Calculations on a rhombohedral KScSe2(11-20) slab [R3m, #160] (t_film = 17.7 Å) with r2SCAN meta-GGA yield an ionization potential (IP) of 4.56 eV.
Calculations on a neutral nitrogen vacancy (V_N) (site 1 of 2) in monoclinic GeNO2 [Pm, #6] (supercell of 32 atoms) with r2SCAN+D3(BJ) yield a cell spin magnetic moment of 3 μB.
Calculations on Cd6STe5 [P3m1] with GGA-PBEsol yield a calculated largest energy gap near the Fermi level of 0.336 eV and a calculated HOMO-LUMO gap of 0.336 eV.
With r2SCAN meta-GGA, we obtain for a neutral lanthanum vacancy (V_La) in tetragonal La2AgAu3Sn4 [P-4m2, #115] (supercell of 30 atoms) an average outward displacement of the defect's nearest neighbors of 0.006 Å and a greatest distance moved by any host atom of 0.180 Å.
With r2SCAN meta-GGA, we obtain for silver-site niobium (Nb_Ag) in chalcopyrite silver indium disulfide (on 1 of 8 sublattice sites) (remark: doubtful: the moment doesn't fit the electron count, so bands are partly filled on this k-mesh) a cell spin magnetic moment of 0.817 μB and a maximum spin magnetic moment on a single atom of 0.750 μB.
With r2SCAN meta-GGA, we obtain for zirconium-site titanium (Ti_Zr) in rhombohedral Zr2MoFe3 [R-3m, #166] (on 1 of 12 sublattice sites) an energy of substitution of 0.21 eV.
With PET-MAD-S 1.6 (machine-learned potential), we obtain for triclinic Au3Ag2In2 [P-1, #2] a formation energy from the elements of -0.10 eV per atom.
With r2SCAN+rVV10, we obtain for a triclinic K2MnHgCl6(110) slab [P-1, #2] (t_film = 14.4 Å) (remark: not the ground state) an ionization potential (IP) of 6.63 eV.
Calculations on the (10-10) surface of CoAlF6 [R-3] (7.2 Å film) with r2SCAN+rVV10 yield an ionization potential (IP) of 9.12 eV.
With PET-OMAD-S (machine-learned potential), we obtain for orthorhombic ordered Zr2PtPdAl0.5Ga1.5 [Imm2, #44] a formation energy from the elements of -0.87 eV per atom.
Calculations on trigonal CoAuSn2 [P-3m1, #164] with r2SCAN+rVV10 yield a DOS within ~0.4 eV of EF of 0.554 states/eV per atom.
With r2SCAN meta-GGA, we obtain for magnesium-site tin (Sn_Mg) (next to 6 Mg and 8 Sc) in orthorhombic Mg5Sc6Al [Cmmm, #65] (on 1 of 15 sublattice sites) a length of lattice vector a of 5.017 Å, a cell length b of 15.07 Å, a lattice parameter c of 7.080 Å, a mean dopant-site bond length (CN = 14) of 3.313 Å and a ΔV_atom/V_atom of -0.711 %.
Calculations on an orthorhombic ScZrZn2(010) slab [Cmcm, #63] (t_film = 4.7 Å) with HSE06 hybrid DFT yield a calculated electronic band gap of 0.00 eV.
Calculations on a rhombohedral Ti2Pt3Cu3(10-10) slab [R32, #155] (t_film = 10.1 Å) with r2SCAN+rVV10 (remark: doubtful: it includes the strain energy of another functional's geometry) yield an E_surf of 2.34 J/m².
With HSE06 hybrid DFT, we obtain for a neutral tellurium-on-molybdenum antisite (Te_Mo) (site 1 of 2) in hexagonal BaMo6Te6 [P-6, #174] (supercell of 26 atoms) a calculated largest energy gap near the Fermi level of 0.433 eV and a calculated HOMO-LUMO gap of 0.433 eV.
With GGA-PBEsol, we obtain for a sheet of Mg2MnCl6 a calculated largest energy gap near the Fermi level of 1.810 eV and a calculated HOMO-LUMO gap of 1.810 eV.